DFT results

* RbK2BiBr6 in R3: r2SCAN+rVV10 mean electron effective mass 2.50 m_e